PBEsol ΔSCF on r2SCAN+rVV10 geometries predicts that a Cl atom (bonded to Ge of the surface; accepting an H bond from O) of reacted HfCl4 (split into Cl3HHfO (with OH from the slab, on O) and Cl (on Ge)) on Ge(100)(2×1) with 0.5 ML OH and 0.5 ML H paired on each dimer, with OH confined to one side of the row (coverage 0.78 per nm²) (remark: not checked against measurements; other products may be lower) has a core-level Cl 2p3/2 binding-energy shift (relative to Cl bonded to Hf in gaseous HfCl4) of -2.73 eV.
HSE06 ΔSCF on r2SCAN+rVV10 geometries gives a Cl atom (in Cl3Zr; bonded to Zr; one of 2 alike) of the adsorbed product of the step O-H* + ZrCl4 → O-ZrCl3* + HCl on amorphous HfO₂ with 6.7 OH groups/nm² (coverage 0.84 per nm²) (remark: not checked against measurements; one small patch, and a learned potential made the glass; the product may have lower forms) a core-level Cl 2p3/2 binding-energy shift (relative to Cl bonded to Zr in gaseous ZrCl4) of -2.94 eV.
r2SCAN ΔSCF on r2SCAN+rVV10 geometries predicts that a Cl atom (in Cl5Si2; bonded to Si; one of 4 alike) of the adsorbed product of the step O-H* + Si2Cl6 → O-Si(SiCl3)Cl2* + HCl (SiCl3 = trichlorosilyl) on hydroxylated β-Ga₂O₃(010) at a terminal OH coverage of 5.8 nm⁻² and a bridging OH coverage of 5.8 nm⁻² (coverage 0.73 per nm²) (remark: not checked against measurements; the product may have lower forms) has a core-level Cl 2p3/2 binding-energy shift (relative to Cl bonded to Si in gaseous Si2Cl6) of -1.47 eV, an initial-state part of the Cl 2p3/2 shift (relative to Cl bonded to Si in gaseous Si2Cl6) of -0.73 eV and a final-state (screening) part of the Cl 2p3/2 shift (relative to Cl bonded to Si in gaseous Si2Cl6) of -0.74 eV.
r2SCAN ΔSCF on r2SCAN+rVV10 geometries predicts that a Cl atom (bonded to Zr, and to Cu of the surface; one of 4 alike) of intact adsorbed ZrCl4 on adsorbate-free Cu (100) facet (coverage 0.99 per nm²) (remark: not checked against measurements) has a core-level Cl 2p3/2 binding-energy shift (relative to Cl bonded to Zr in gaseous ZrCl4, after adding the adsorbate-free surface's work function) of -2.78 eV, an initial-state part of the Cl 2p3/2 shift (relative to Cl bonded to Zr in gaseous ZrCl4, after adding the adsorbate-free surface's work function) of -0.36 eV and a final-state (screening) part of the Cl 2p3/2 shift (relative to Cl bonded to Zr in gaseous ZrCl4, after adding the adsorbate-free surface's work function) of -2.42 eV.